Simulation summary

crystal  symmetry  system  theory  remark  result
LaPt2Zn2  No. 139  -  N12  without LO-TO splitting  highest phonon wavenumber at q = 0 (without LO–TO splitting) 182 1/cm
Nb2TaMo6  No. 12  uniaxial strain ε = -4.5% along [100]  DFT-PBEsol  -  density of states within about 0.2 eV of the Fermi energy 0.522 states/eV per atom; E_strain 29.89 meV atom⁻¹; uniaxial stress σ (positive in tension) -13.39 GPa
Nb8Sn3AuC4  No. 44  pressure: 6 GPa  DFT-r2SCAN  -  cell volume per atom 15.2 Å^3/atom
Au2SnBi  No. 187  P-6m2-ordered, unlike-pair fraction 50%  DFT-PBEsol  -  density of states within about 0.4 eV of the Fermi energy 0.400 states/eV per atom; total-energy difference E − E(ordered P3m1) 0.485 meV atom⁻¹
Sc4As3N  No. 221  -  DFT-r2SCAN  -  cell volume per atom 18.5 Å^3/atom
MnCd2Bi3S6  C2/m  -  MACE-MPA-0 (machine-learned potential)  not the ground state  cell volume per atom 25.7 Å^3/atom
Ti5Ir  C2/m  -  DFT-r2SCAN  -  density of states within about 0.2 eV of the Fermi energy 1.344 states/eV per atom
W2SSe2Te  No. 156  ε_biax = -0.8% in the (0001) plane  SevenNet-0+D3(BJ) (machine-learned potential)  -  E_strain 1.658 meV atom⁻¹; direction-averaged in-plane stress σip (positive for tension) -1.655 GPa
In2Al5GaTe4S4  No. 8  ε_biax = +1.2% in the (100) plane  PET-OMAD-S+D3(BJ) (machine-learned potential)  -  cell volume per atom 25.1 Å^3/atom
PbCd3SeTe3  No. 160  -  SCAN+rVV10  -  theoretical Eg (direct) 1.217 eV
Rb4KI5  Immm  -  TPSSh  -  theoretical electronic band gap 5.01 eV
PtCuPTe2  Cmc21  -  DFT-r2SCAN  -  formation energy -0.28 eV per atom
Pb3HgSSe3  No. 6  -  DFT (LDA)  -  cell volume per atom 31.8 Å^3/atom
Co4ZnAl3  No. 123  -  DFT-PBEsol  -  C33 305.4 GPa; C44 150.7 GPa; Voigt-Reuss-Hill Poisson ratio ν_VRH 0.240; polycrystalline longitudinal elastic wave velocity vl 7.083 km/s; S-wave velocity of the polycrystalline material 4.140 km/s; Debye temperature from elastic constants 610.1 K
Pd6Au5Ag  No. 10  -  DFT-r2SCAN  -  lowest q = 0 optical phonon frequency ν_opt (minus sign if imaginary) 62.11 1/cm
NaScS2  P63/mmc  -  PET-OMAD-S (machine-learned potential)  -  shear modulus (VRH average) 29.60 GPa; Hill-averaged Young's modulus 74.78 GPa; C11 109.9 GPa; C12 31.70 GPa; C13 26.31 GPa; C33 88.38 GPa